KN3 [R-3m] | PBEsol | mean electronic relative permittivity 2.227 | long-wavelength refractive index (mean over directions) 1.492 | birefringence (extraordinary less ordinary index) 0.382 [experiment: KN3 (I4/mcm): electronic permittivity = 2.3, size of the birefringence = 0.14 (at 589 nm, approximate value)]